When Zn at the Li position (site 1 of 2) in InScLi$_2$O$_4$ (No. 119) (1-in-8 replacement) is calculated with PBEsol, the unit-cell parameter a is 4.287 angstrom, the lattice parameter c is 9.292 angstrom, the average distance from the dopant site to its 4 nearest neighbors is 2.122 angstrom and the ΔV$_{atom}$/V$_{atom}$ is 1.942 %.
When β-HgS (No. 216) is calculated with PET-OMat-S+D3(BJ) (machine-learned potential), the formation energy is -0.2 eV/atom. As measured, it has a formation enthalpy of -54.26 kJ/mol (black, 298 K).